First-principles data

compound; system; theory; remark; result
bare GaSb(110) surface; "reaction As(CH3)3(g) → As(CH3)2* + CH3* (dissociative adsorption; As(CH3)2 goes to the Sb atom and CH3 to the Ga atom) at two bonded surface atoms (bare Ga and bare Sb), 1.58 nm² cell"; transition-state theory on r²SCAN+rVV10; "this method missed its lab check on barriers; a lower path may exist; one fragment hasn't reached its own site"; "log10 of the rate of crossing the barrier in s⁻¹ (from the gas at 1 Torr, per free site, 400 °C) -8.5; log10 of the rate of crossing the barrier in s⁻¹ (from the gas at 1 Torr, per free site, 550 °C) -6.7; log10 of the rate of crossing the barrier in s⁻¹ (from the gas at 1 Torr, per free site, 700 °C) -5.4; log10 of the rate constant of crossing the barrier in s⁻¹ (from the adsorbed state, 400 °C) -4.4; log10 of the rate constant of crossing the barrier in s⁻¹ (from the adsorbed state, 550 °C) -1.2; log10 of the rate constant of crossing the barrier in s⁻¹ (from the adsorbed state, 700 °C) 0.9"
CH3C(O)2CHC(C)O on the (100) surface of rhodium; -; optB88-vdW//rev-vdW-DF2; the same calculation in rev-vdW-DF2 missed its lab check; formation energy (against CH4(g), H2O(g) and H2(g)) 5.72 eV